Calculations on TiF₄ adsorbed on a bare TiSi₂ (C54) (001) slab (0.64 intact molecules per nm²) with r²SCAN+rVV10 (remark: the thin slab distorts; the surface is metastable, as it has a lower form) yield a shortest bond from adsorbate Ti to surface Si of 2.64 Å, a shortest bond from adsorbate F to surface Ti of 1.96 Å and a largest Ti-F bond length change upon adsorption of 0.270 Å.